{"formula": "PtPdSe₄", "sg": "P2/m, monoclinic", "xc": "DFT (PBEsol)", "density of states within about 0.4 eV of the Fermi energy [states/eV per atom]": 0.341}
{"formula": "CoNiPd", "sg": "P3m1, trigonal", "xc": "DFT (PBE)", "density of states within about 0.4 eV of the Fermi energy [states/eV per atom]": 1.259, "DOS spin polarization near EF [%]": -68.56, "largest single-site spin moment (m_max) [μ_B]": 1.865}
{"formula": "Ta2CN", "sg": "Pmm2", "xc": "r2SCAN+SOC", "density of states within about 0.4 eV of the Fermi energy [states/eV per atom]": 0.507}
{"formula": "VS₂", "case": "atomically thin sheet", "xc": "DFT (PBEsol)", "density of states within about 0.2 eV of the Fermi energy [states/eV per atom]": 0.723, "DOS spin polarization near EF [%]": -0.56, "largest single-site spin moment (m_max) [μ_B]": 0.187}
{"formula": "TiSiGe₂", "sg": "P-4m2, tetragonal", "case": "2 + 2 superlattice", "xc": "DFT (PBE)", "calculated band gap Eg [eV]": 0.0}
{"formula": "IrPtNi2GeSi3", "sg": "Pm", "case": "1 + 1 superlattice", "xc": "WC", "calculated band gap Eg [eV]": 0.0}
{"formula": "NaAgCl₂", "sg": "P4/mmm, tetragonal", "case": "1 + 1 superlattice", "xc": "BLYP", "remark": "doubtful", "harmonic mean of the directional hole effective masses [mₑ]": 0.803}
{"formula": "TiNbRu₄Al₂", "sg": "P4/mmm, tetragonal", "case": "2 + 2 superlattice", "xc": "DFT (PBE)", "ΔEf [eV atom⁻¹]": -0.7}
{"formula": "Y₃Ge₂F", "sg": "P-4m2, tetragonal", "xc": "PET-MAD-S 1.6 (machine-learned potential)", "atomic volume [Å^3/atom]": 24}
{"formula": "BaCaAl₄Pb₂Si₂", "sg": "P3m1, trigonal", "case": "1 + 1 superlattice", "xc": "DFT (PBE)", "calculated band gap Eg [eV]": 0.0}
{"formula": "α-Bi", "xc": "DFT (PBE)", "remark": "doubtful: the k-mesh, or the interpolation on it, may be too coarse", "density of states within about 0.4 eV of the Fermi energy [states/eV per atom]": 0.199}
{"formula": "BaSrTiRuO₆", "sg": "P4/mmm, tetragonal", "case": "2 + 2 superlattice", "xc": "SevenNet-0 (machine-learned potential)", "second-order elastic constant C44 [GPa]": 76.74, "ν_VRH": 0.294, "polycrystalline P-wave velocity [km s⁻¹]": 6.384, "shear sound speed (polycrystalline) [km s⁻¹]": 3.448, "Debye temperature (elastic) [K]": 489.5}